{"formula": "the aqueous cleavage of the Ge-O bond of Ge(OH)F2-OSiH3 (a cluster model of SiGe's oxide) by F⁻", "case": "3 further explicit waters, etchant at 1 mol/L, associative path", "xc": "ωB97M-V/C-PCM//B3LYP-D4", "remark": "this method missed its lab check; the change with temperature is unreliable", "log₁₀(k_TST/s⁻¹) per bond (80 °C, [etchant] = 1 M)": 5.3}
{"formula": "the aqueous cleavage of the B-O bond of BF2-OSi(OH)3 (a cluster model of borosilicate glass) by H2F3⁻", "case": "3 further explicit waters, etchant at 1 mol/L, associative path", "xc": "PBE0-D3(BJ)/SMD//B3LYP-D4", "remark": "this method missed its lab check; the change with temperature is unreliable", "log₁₀(k_TST/s⁻¹) per bond (80 °C, [etchant] = 1 M)": -0.3}
{"formula": "the aqueous cleavage of the Si-C bond of Si(OH)2F-CH2SiH3 (a cluster model of SiC or SiCO) by water (helped by ethylenediamine)", "case": "3 further explicit waters, etchant at 1 mol/L, associative path", "xc": "LC-ωPBE-D3(BJ)/SMD//B3LYP-D4", "remark": "this method missed its lab check; the change with temperature is unreliable", "log₁₀(k_TST/s⁻¹) per bond (80 °C, [etchant] = 1 M)": -6.9}
{"formula": "the aqueous oxidation of the Ga-P bond of Ga(OH)2(H2O)-PH2 (a cluster model of GaP) by Cl2", "case": "3 further explicit waters, etchant at 1 mol/L, multistep oxidation", "xc": "ωB97M-V/C-PCM//B3LYP-D4", "remark": "this method missed its lab check; the change with temperature is unreliable; rough, as its top isn't a saddle; the metal has fewer neighbors than in many solids, so may react far more easily than its film; the metal may hold too few waters; ωB97M-V's barriers on metals are below measured ones", "log₁₀(k_TST/s⁻¹) per bond (80 °C, [etchant] = 1 M)": 12.7}